Computed values

We ran PBEsol on HSE06 geometries on a vacancy on the nitrogen sublattice neighboring a cadmium-on-gallium substitution in GaN (charge +1, spin 1/2, about Cs symmetry, nucleus: Ga with 3 N at 1.89 to 1.90 Å, 3.18 Å from the atom with the most spin, mean of 2 alike) (remark: this charge is never the stable one) and found that its CQ(⁶⁹Ga) is 77.4 MHz and its spin-up minus spin-down electron count in the atom's Voronoi cell is 0.133 electrons.